First-principles data

According to r2SCAN, Nb-site Y in hexagonal NbN (P6̄m2) (rich limits from the elemental reference phases or the onset of spontaneous vacancy formation, neglecting secondary compound phases) (remark: not checked against measurements) has an Y impurity formation energy in the Nb-rich limit, referenced to bulk Y of 1.35 eV and an Y impurity formation energy in the N-rich limit, referenced to bulk Y of -1.30 eV.

According to RPBE on r2SCAN geometries, Mo-site Fe in hexagonal MoP (P6̄m2) (rich limits from the elemental reference phases or the onset of spontaneous vacancy formation, neglecting secondary compound phases) (remark: not checked against measurements) has a Fe impurity formation energy in the Mo-rich limit, referenced to bulk Fe of 1.13 eV and a Fe impurity formation energy in the P-rich limit, referenced to bulk Fe of -0.13 eV.